RPBE ΔSCF on r2SCAN+rVV10 geometries predicts that a surface Ta atom (bonded to 5 N, and to Si of the adsorbate; 0.5 Å below the adsorbate-free surface's top heavy atom) beside intact adsorbed SiHCl3 on bare cubic TaN(100), distorted (coverage 0.65 per nm²) (remark: its lab check passed, but had no case like this; the thin slab distorts; the surface is metastable, as it has a lower form; partly dissociated, with a bond stretched by over 18%; the slab is probably too thin, so it may be 0.4 eV off; at best metastable, as a reacted form is lower) has a Ta 4f7/2 relative binding energy (substrate line set to zero) of -0.33 eV.